First-principles data

With LMBJ, we obtain for NaBaHgBi (F4̄3m) (+1.5% (111) biaxial strain, out-of-plane dimension fixed) an electron effective mass of 0.22 m0.

With MACE-MPA-0 (machine-learned potential), we obtain for Ba₂PtCuSb₂ (P6̄m2) a second-order elastic constant C44 of 25.37 GPa, a Poisson's ratio (Hill) of 0.275, a longitudinal sound velocity v_l (polycrystalline) of 3.412 km/s, a polycrystalline transverse sound velocity of 1.900 km/s and a Debye temperature Θ_D from the average sound velocity of 203.1 K.

With r²SCAN, we obtain for CdZn₄O₅ (Immm) a mean atomic volume of 10.5 Å³ per atom.

Calculations on SrMgAg2In2 (P-3m1) (-0.5% biaxial strain in the (0001) plane) with TM yield a mean atomic volume of 24.0 Å³ per atom.

With SevenNet-0 (machine-learned potential), we obtain for Cr₇Sn (I4/mmm) (remark: doubtful: it relaxed to a cell whose proportions differ from the given one's by over 8%; without LO-TO splitting) a maximum zone-center phonon frequency (no LO-TO splitting) of 243 cm⁻¹.

Calculations on Zn₆Hg₂S₆TeSe (Imm2) with r²SCAN yield an electron effective mass of 0.13 m0.

Calculations on C₁₄H₈S₂ (P2₁/c) (at p = 4 GPa) with rVV10 yield an electron effective mass of 1.47 m0.

With HSE06+D3, we obtain for Si₂H₂Cl₄ (P2₁/c) (at p = 4 GPa) a longest Si bond length in the first coordination shell of 1.463 Å and a ΔV/V of -25.37 %.